DFT results

At the HSE06 level, AuCu2Pd2 [C2/m] shows a formation energy of -0.18 eV per atom.

At the r²SCAN level, Mn2W [C2/m] (remark: doubtful) shows a formation energy of 0.22 eV per atom.

At the PBEsol level, MgPt3Ti2 [P4/mmm] shows a formation energy of -0.90 eV per atom.

According to MS2, Na2InSbI6 [R3] (remark: doubtful: it includes the strain energy of another functional's geometry) has a formation energy of -0.84 eV per atom.